First-principles data

At the SevenNet-0+D3(BJ) (machine-learned potential) level, MnCl₂ (manganese(II) chloride) (space group P4₂/nmc, No. 137) (remark: not the ground state; doubtful: it relaxed to a cell whose proportions differ from the given one's by over 8%) shows a C44 of 8.15 GPa and a Hill-averaged Poisson ratio of 0.362.
At the DFT (PBEsol) level, ordered Hf₀.₇₅Ti₀.₂₅O₂ (space group Pmm2, No. 25) shows a calculated density of 9.205 g/cm3, a mean NN distance of 1.992 Å, an a-axis length of 3.513 Å, a b lattice parameter of 7.060 Å, a cell length c of 5.174 Å and a mean distance between the titanium site and the 4 closest atoms of 1.942 Å.
According to revPBE, the nickel gold germanide Ni₂AuGe (space group Fm3̄m, No. 225) has a DOS near E_F (about ±0.2 eV) of 0.701 states/eV per atom and a mean magnitude of the group velocity on the Fermi surface of 4.974 10⁵ m/s.
In experiments on Co (Fm-3m), the Debye temperature is 410 K (cubic). At the DFT (PBE) level, Co (space group Fm-3m) shows a Debye temperature from elastic wave velocities of 504.4 K.
According to EAM (force field), intermetallic Fe₆PtNi₅ (space group P4/mmm, No. 123) has a C44 of 100.5 GPa.
At the DFT (PBE) level, intermetallic Y₁₁Ni₄In₉ (space group Cmmm, No. 65) shows a volume of 24 A^3/atom.
At the PBE+D3(BJ) level, ZrSnS3Se (space group P3m1) (-1.2% biaxial strain in the (0001) plane) shows a volume of 23 A^3/atom.
Experimentally, Si (Fd-3m) has a bulk modulus of 97.8 GPa (single crystal, 293 K, from single-crystal elastic constants). At the rev-vdW-DF2 level, Si (silicon) shows a B_0 of 89 GPa.
At the DFT (PBE) level, the lanthanum titanium ruthenium oxide La₂TiRuO₆ (space group P4/mmm, No. 123) shows a DOS near E_F (about ±0.2 eV) of 0.253 states/eV per atom.
At the DFT (PBE) level, TaNb2N3 (space group P-6m2) (+1.5% biaxial strain in the (0001) plane) shows a theoretical bandgap of 0.0 eV.
At the MACE-MPA-0 (machine-learned potential) level, intermetallic Co₂NiAg (space group R3m, No. 160) shows a B_0 of 154 GPa.
According to SevenNet-l3i5 (machine-learned potential), TaNbP2 (space group Pc) (-1.5% biaxial strain in the (001) plane) has a ΔE vs. the undeformed cell of 8.407 meV per atom and a mean in-plane stress σ_∥ (positive = tensile) of -5.598 GPa.
According to PET-OMat-S (machine-learned potential), EuGeN₂ (space group P3m1, No. 156) (-2% biaxial strain in the (0001) plane) has a ΔE vs. the undeformed cell of 2.602 meV per atom and a mean in-plane stress σ_∥ (positive = tensile) of -1.356 GPa.
According to LAK, In₄N₃As (space group Amm2, No. 38) (+2% biaxial strain in the (010) plane) has a DOS near E_F (about ±0.2 eV) of 0.094 states/eV per atom.
According to DFT (PBEsol), a 2D sheet of WSeTe (+2% biaxial strain in its plane) has a hole effective mass (harmonic mean over directions) of 0.483 m_0, a ΔE vs. the undeformed cell of 9.757 meV per atom and an average in-plane stress (tensile positive) of 2.369 N/m.
At the DFT (PBE) level, In₅Al₂SbAs₆ (space group Imm2, No. 44) shows a volume of 29 A^3/atom.
According to r2SCAN meta-GGA, intermetallic PtPd₃CuAl₃ (space group P4mm, No. 99) (-2.4% biaxial strain in the (100) plane) (remark: doubtful) has a ΔE vs. the undeformed cell of 2.018 meV per atom.
At the DFT (PBEsol) level, the indium gallium aluminum nitride In₃GaAl₂N₆ (space group P3m1, No. 156) (+1.5% uniaxial strain along [1-100], other dimensions held) shows a hole effective mass (harmonic mean over directions) of 0.490 m_0, a ΔE vs. the undeformed cell of 2.194 meV per atom and a σ_uniaxial (tensile > 0) of 3.767 GPa.
At the PBE+D3(BJ) level, CuBiSCl2 (space group Cmcm) (-1% uniaxial strain along [100]) shows a ΔE vs. the undeformed cell of 0.333 meV per atom and a σ_uniaxial (tensile > 0) of -0.419 GPa.
According to DFT-LDA, Ge2SSe (space group Pmm2) has a heat of formation of -0.3 eV per atom.
According to r2SCAN meta-GGA, ordered CuI₀.₂₅Cl₀.₇₅ (space group P4̄3m, No. 215) (-1% biaxial strain in the (111) plane) has an electron effective mass of 0.26 m_0.
At the HSE06@PBE level, MgS (magnesium sulfide) (space group P6₃mc, No. 186) shows a theoretical bandgap of 4.6 eV.
At the SevenNet-l3i5 (machine-learned potential) level, ordered Ge₀.₂Sn₀.₈ (space group R3̄m, No. 166) (-1.2% uniaxial strain along [010]) shows a volume of 33 A^3/atom.
In the lab, unstrained CuCr2Se4 (spinel, Fd-3m) shows an ordered moment of 2.8079 μB (for Cr, 4.2 K, B site). According to DFT (PBE), spinel CuCr₂Se₄ (-0.8% uniaxial strain along [001]) has a DOS near E_F (about ±0.4 eV) of 0.327 states/eV per atom, a spin polarization near the Fermi level of 62.92 % and a highest spin moment of any atom of 2.975 Bohr magnetons.
At the DFT-LDA level, VBC (space group P6̄m2, No. 187) (-1.2% biaxial strain in the (11-20) plane) shows an a-axis length of 2.733 Å, a cell length c of 3.295 Å, a calculated density of 5.689 g/cm3, a mean NN distance of 1.800 Å, a shortest B–neighbor distance in the first coordination shell of 1.579 Å and a maximum distance from B to its first-shell neighbors of 1.589 Å.
According to DFT (PBE), MoReC₂S₂ (space group P2/m, No. 10) has a volume of 14 A^3/atom.
According to WC, Pd₃Ni₃GeSi₂ (space group Pm, No. 6) (remark: doubtful: it includes the strain energy of another functional's geometry) has a heat of formation of -0.6 eV per atom.
According to r2SCAN meta-GGA, the molybdenum niobium titanium oxide MoNbTi₂O₈ (space group C2/m, No. 12) (-3% biaxial strain in the (010) plane) has a DOS near E_F (about ±0.4 eV) of 0.225 states/eV per atom, a spin polarization near the Fermi level of 58.92 % and a highest spin moment of any atom of 2.114 Bohr magnetons.
At the r2SCAN+SOC level, MoReS₃Se (space group P3m1, No. 156) (remark: doubtful: it includes the strain energy of another functional's geometry) shows a heat of formation of -0.6 eV per atom.
According to r2SCAN meta-GGA, YB₃O₆ (yttrium metaborate) (space group Ibam, No. 72) (+2.4% biaxial strain in the (100) plane) has a volume of 10 A^3/atom.
At the DFT (PBEsol) level, intermetallic La₃Pt₂ (space group R3̄, No. 148) shows a volume of 27 A^3/atom.
At the DFT (PBE) level, Sc2Y3GaN6 (space group P4mm) (remark: doubtful: the gap is so narrow that the bands may be inverted) shows an electron effective mass of 0.21 m_0.